r²SCAN+rVV10 gives the reaction H(surface) + HBr(g) → Br(surface) + H2(g) on Si(110):H, one H on each top Si atom, after substituting Br for 0.8 H per nm² (1.25 nm² slab cell) (remark: this method missed its lab check on metals) a mean reaction energy between zero coverage and this coverage of -0.89 eV.
RPBE//r²SCAN+rVV10 gives the reaction 1/2 H2(g) → H(surface) on Pt(111) surface carrying 22.5 adsorbed hydrogen atoms per nm², with no termination before adsorption (0.80 nm² slab cell) (remark: r2SCAN+rVV10 missed its lab check; a rebuilt layer, which a real surface needn't reach; r2SCAN+rVV10's magnetism here may be an artefact) a mean reaction energy between zero coverage and this coverage of -0.16 eV and a ΔE<sub>r</sub> averaged over the coverage interval starting at 15.0 nm⁻² and ending at this coverage of 0.04 eV.
RPBE//r²SCAN+rVV10 predicts that the reaction O(surface) + 2 HF(g) → 2 F(surface) + H2O(g) on rearranged form of fluorinated wurtzite ZnO(10-10), with F, after replacing 3.0 O per nm² by 2 F each (1.34 nm² cell) (remark: not checked against measurements; a rebuilt layer, which a real surface needn't reach) has a mean reaction energy between zero coverage and this coverage of -0.76 eV and a ΔE<sub>r</sub> averaged over the coverage interval starting at 2.2 nm⁻² and ending at this coverage of -0.56 eV.
rev-vdW-DF2//r²SCAN+rVV10 predicts that the reaction HF(g) → HF(surface, split or whole) on initially bare rutile TiO2(110), after adsorbing 1.7 HF per nm² (1.15 nm² cell) (remark: not checked against measurements; a rebuilt layer, which a real surface needn't reach; sensitive to the slab's thickness) has a mean reaction energy between zero coverage and this coverage of -1.48 eV and a ΔE<sub>r</sub> averaged over the coverage interval starting at 0.9 nm⁻² and ending at this coverage of -1.46 eV.